BaTa2O6 in No. 55, (100) surface, 6.1 Å thick film by PBE -> surface energy 0.84 J/m²
MgCdZnO3 in P3m1 by MACE-MPA-0 (machine-learned potential) -> bulk modulus 103 GPa
Ti3V2Si3 in No. 193 by PBE -> density of states within about 0.4 eV of the Fermi level 0.681 states/eV per atom
Ge2Sb4SeTe7 in No. 8, 2D form, number of layers: 1 by rev-vdW-DF2 -> energy of formation -0.06 eV per atom
w-BN in P63mc, (11-20) surface, 6.4 Å film by non-SCC DFTB+LJ (tight binding) -> theoretical band gap 4.47 eV [measured: bulk BN (phase not stated): band gap 6.4 eV (300 K, indirect)]
In6TeSSe4 in Cm, sheet, 2 layers by SevenNet-l3i5+D3(BJ) (machine-learned potential) -> cleavage energy 0.26 J/m²
Ag3In in No. 187, (11-20) surface, 9.2 Å thick film by PBE -> work function 4.05 eV
β-AgMgSb in P4/nmm, Se substituting for Sb, 1 in 8 by revPBE (remark: doubtful: it includes the strain energy of another functional's geometry) -> substitution energy -0.91 eV
InAlN2 in R3m by HSE06@PBE -> theoretical widest gap near the Fermi level 1.795 eV, theoretical gap between filled and empty levels 1.795 eV [measured: Al0.5In0.5N (alloy, wurtzite, P63mc): optical gap 2.56 eV (film, sputtered on sapphire, degenerate n-type 10^20-10^21 cm-3, Burstein-Moss shifted)]
L11 NiCu in No. 166, (11-20) surface, 3.7 Å thick film by LDA -> work function 4.85 eV
In4Te2SeS in No. 6, 2D form, number of layers: 1 by PBE+D3(BJ) -> ionization potential 5.69 eV
MgLiBi in F-43m, (110) surface, 11.6 Å film by PET-OMat-S (machine-learned potential) (remark: doubtful: the cells may differ in a second way, such as a distortion that only some of them made, so their differences needn't come from the stated change) -> surface energy 0.09 J/m²
In2Sc3GaN6 in No. 8 by LDA (remark: doubtful) -> hole mass (harmonic mean over directions) 2.222 m_e
NbN, (11-20) slab, t ≈ 8 Å, outermost Nb atoms replaced with Ta by PBEsol -> density of states within about 0.2 eV of the Fermi level 0.457 states/eV per atom
Pt3SSe5, 2D form by LDA (remark: doubtful) -> electron affinity 4.78 eV
FeCo2NiB2 in No. 42, (110) surface, 3.6 Å thick film by PBEsol -> surface energy 2.78 J/m²
NaCl-type BaO, (001) surface, 14.0 Å thick film by PBEsol -> ionization potential 3.17 eV [measured: BaO (Fm-3m): ionisation energy 5 eV (photoemission threshold)]
CuAg3I4 in P-43m by GFN1-xTB (tight binding) -> bulk modulus 45 GPa
MnFeNi2 in No. 119, (100) surface, 7.1 Å thick film by PBE -> mean distance to the nearest neighbour 2.458 Å, distance between the film's outermost nuclei 5.578 Å, shortest distance between two atoms 2.418 Å
ScInO3 in No. 148, (0001) surface, 4.8 Å thick film by MACE-MPA-0+D3(BJ) (machine-learned potential) -> surface energy 1.67 J/m²
Mg2SnSiN4 in No. 82, neutral magnesium-on-silicon antisite, 32-atom supercell, referenced to the pure elements by PW91 (remark: doubtful: it includes the strain energy of another functional's geometry) -> defect formation energy 6.04 eV
LaYO3 in No. 11, (010) surface, 3.8 Å thick film by PBE0@PBE -> theoretical band gap 5.30 eV
ordered Nb0.5Ta0.5C in No. 123, (110) surface, 11.1 Å thick film by PBE -> surface energy 1.59 J/m²
Ti6InAlC2 in No. 123, silicon replacing aluminum, site fraction 1/4 by MACE-MPA-0 (machine-learned potential) -> substitution energy -0.33 eV